Simulation summary

Task: estimate the hybrid DFT (HSE06) result for Sc2ZrO5 [Pnma].
Answer: formation energy -3.54 eV per atom

Task: estimate the DFT (r2SCAN) result for LaPdCu [P-62m].
Answer: shear modulus 22 GPa and Young's modulus 61 GPa

Task: estimate the r²SCAN+rVV10 result for BZBP (Ba3ZnB5O10(PO4)) [Pmn21].
Answer: shear modulus 44 GPa and Young's modulus 114 GPa

Q: What does DFT (r2SCAN) give for LiPd3(100) [Pm-3m]?
A: The surface energy is 1.53 J/m².

Task: estimate the DFT (r2SCAN) result for chalcopyrite AIS.
Answer: binding energy of a hydrogen-like donor 20.7 meV, orbital radius of a hydrogen-like donor 35.9 Å and static permittivity that screens a point charge 9.7

Task: estimate the DFT (r2SCAN) result for Pb7Sn8NbTe16(11-1) [Cm].
Answer: surface energy 0.27 J/m²

Task: estimate the r²SCAN+rVV10 result for CGT (CrGeTe3) [R-3].
Answer: exfoliation energy 18.3 meV/Å² and exfoliation energy without the dispersion term 3.9 meV/Å²

Task: estimate the r²SCAN+rVV10 result for Cu8Cd4Sn3RuTe8Se8 [Imm2].
Answer: shear modulus 21 GPa and Young's modulus 56 GPa

Task: estimate the DFT (r2SCAN) result for V2Si [Pnma] (no spin).
Answer: density 5.47 g/cm³, cohesive energy 5.21 eV/atom and states at Fermi level 0.44 per eV per atom
Experiment gives V2Si (phase not stated) a density of 5.48 g/cm³ (288 to 298 K).

Task: estimate the DFT (r2SCAN) result for Cu2HfSe3 [Cc].
Answer: magnetic moment 0.00 μB per atom

Task: estimate the DFT (r2SCAN) result for Sc4FeAl3 [P4/mmm].
Answer: volume 18.6 Å³ per atom

Task: estimate the r²SCAN, against HSE06's band edges result for vanadium-site Zr (Zr_V) in scheelite scandium orthovanadate.
Answer: defect's donor level, below the conduction-band bottom 3.22 eV, defect's acceptor level, above the valence-band top 0.86 eV and defect's deepest level, from the nearer band edge 0.86 eV